Q: What does DFT (PBEsol) give for Mn at the Σ3 (111)[1-10] symmetric tilt grain boundary (coherent twin) in fcc Rh (1.33 solute atoms per nm²) (remark: the same calculation in r2SCAN missed its lab check)?
A: The segregation energy at the most favorable segregation site, referenced to the lowest-energy bulk Rh site (negative means segregation is favorable) is -0.06 eV.